Simulation summary

Rb3TlAsTe4 (space group P3) by r2SCAN+rVV10 → magnetization M 0.00 μB/atom
Y2Rh3Ir3B (space group R3m) by r2SCAN → magnetization M 0.00 μB/atom
rhombohedral V₃Mo₃Si₂ (space group R32) by r2SCAN → magnetization M 0.00 μB/atom
hexagonal BaIn₂O₂S₂ (space group P6̄m2) by r2SCAN → magnetization M 0.00 μB/atom
monoclinic La₂CrVO₆ (space group P2₁/c) by HSE06 → magnetization M 0.00 μB/atom
triclinic Sr₃Co₂Te₂O₁₂ (space group P1) by r2SCAN+rVV10 → magnetization M 0.00 μB/atom
rhombohedral Y₂GeI₂ (space group R3̄m) by r2SCAN+rVV10 → magnetization M 0.00 μB/atom
cubic LuZn₂ (space group Fd3̄m) by r2SCAN → magnetization M 0.00 μB/atom
Zr2MnGe2 (space group P4/mbm) by r2SCAN → magnetization M 0.56 μB/atom
tetragonal Tl₄GeTe₃ (space group I4/mcm) by PBE → magnetization M 0.00 μB/atom
orthorhombic ErAsTe (space group Pnma) by r2SCAN (remark: 4f moments left out) → magnetization M 0.00 μB/atom
Rb2CeO3 (space group C2/m) by r2SCAN+rVV10 → magnetization M 0.00 μB/atom
Nb2Ni9Zn (space group P-3m1) by PBEsol → magnetization M 0.00 μB/atom
orthorhombic LuAcS₃ (space group Pnma) by r2SCAN → magnetization M 0.00 μB/atom
orthorhombic Li₅AgS₃ (space group Imm2) by r2SCAN+rVV10 → magnetization M 0.00 μB/atom
tetragonal NaLiBa₂H₆ (space group P4/mmm) by r2SCAN → magnetization M 0.00 μB/atom
ScIr2Si2 (space group P4/nmm) by r2SCAN → magnetization M 0.00 μB/atom
trigonal Ti₄Ta₇C₇F₂ (space group P3m1) by r2SCAN+rVV10 → magnetization M 0.00 μB/atom
hexagonal YNbN₂ (space group P6₃/mmc) by r2SCAN → magnetization M 0.00 μB/atom
tetragonal Cs₂Rb₂Sc₃F₁₃ (space group P4/mmm) by r2SCAN → magnetization M 0.00 μB/atom
Ag3NiF6 (space group P4/mmm) by r2SCAN+U → magnetization M 0.00 μB/atom
monoclinic CuGa₂Se₃Cl (space group Cm) by r2SCAN+rVV10 → magnetization M 0.00 μB/atom
monoclinic Fe₂O₃ (space group Cc) by r2SCAN+U → magnetization M 0.00 μB/atom; vs experiment: Fe2O3 (maghemite (γ)): saturation moment per atom = 0.5 μB
tetragonal MnNi₂Cu (space group P4/mmm) by r2SCAN → magnetization M 1.19 μB/atom
monoclinic Ti₂Ge₃B₂O₁₃ (space group C2) by PBE → magnetization M 0.00 μB/atom
rhombohedral CrTiN₂ (space group R3̄m) by r2SCAN → magnetization M 0.51 μB/atom
tetragonal ordered MgTe₀.₅Se₀.₅ (space group I4̄2d) by PBE → magnetization M 0.00 μB/atom
trigonal Pb₃Mn₅V₂O₁₆ (space group P3̄m1) by r2SCAN+U (remark: the magnetic order is undecided) → magnetization M 0.73 μB/atom
hexagonal KSnSb (space group P6₃mc) by r2SCAN+rVV10 → magnetization M 0.00 μB/atom
CsAgCl2 (space group P4/nmm) by r2SCAN+rVV10 → magnetization M 0.00 μB/atom
rhombohedral Y₂Zn₁₇ (space group R3̄m) by r2SCAN → magnetization M 0.00 μB/atom
trigonal In₂HfSe₄ (space group P3m1) by r2SCAN → magnetization M 0.00 μB/atom